First-principles data

With DFT (PBEsol), we obtain for Ag6Pd (#148) a lowest optical phonon at the zone centre (negative if imaginary) of 97.66 cm⁻¹.

Calculations on CaPdAl4 (#63) with PET-OMat-S (machine-learned potential) yield a lowest optical phonon at the zone centre (negative if imaginary) of 88.67 cm⁻¹.

Calculations on ScKSnS4 (#74) with DFT (PBEsol) yield a lowest optical phonon at the zone centre (negative if imaginary) of 54.57 cm⁻¹.

Calculations on Nb5Pt (#12) with DFT (r2SCAN) yield a lowest optical phonon at the zone centre (negative if imaginary) of 105.1 cm⁻¹.